Br2 adsorbed on bare NiSi(010), in the setting Pnma, whose b is the shortest axis (coverage 0.89 per nm², reacted: split into 2 × Br (on Si), 1 Br-Br bond opened) was studied in r2SCAN+rVV10 (remark: the thin slab distorts; the surface is metastable, as it has a lower form), where its ΔEc,nl on adsorption (nonlocal dispersion term) equals -0.29 eV. Within LAK on r2SCAN geometries, a Zn atom (bonded to 4 O; 2.50 Å from the defect) at an O vacancy holding two H (charge 0; as two H on metals; the missing O was bonded to 3 In and 1 Ga; nearest metals Ga at 1.8 Å, In at 2.3 Å, In at 2.7 Å, In at 2.7 Å and In at 3.4 Å) in a-In–Ga–Zn–O with cation ratio In:Ga:Zn = 3:1:1 (remark: such values missed their lab check; a learned potential made the glass) is found to have a nuclear quadrupole coupling constant C_Q of ⁶⁷Zn of -27.3 MHz.